rock-salt CdS (space group Fm-3m, #225), cadmium-site palladium (PdCd), 1 out of 27 by MACE-MPA-0+D3(BJ) (machine-learned potential) => substitution energy 1.31 eV
IrBa2O4 (space group I4/mmm, #139), iridium-site tin (SnIr), 1 out of 5 by DFT (LDA) (remark: doubtful: it includes the strain energy of another functional's geometry) => substitution energy -2.57 eV
Sn2Pd9Hf (space group P4/mmm, #123), tin-site arsenic (AsSn), 1 out of 4 by DFT-r2SCAN => substitution energy 1.40 eV
Ta2O5 (space group Cmmm, #65), tantalum-site silver (AgTa), 1 out of 8 by DFT-PBEsol => substitution energy 13.36 eV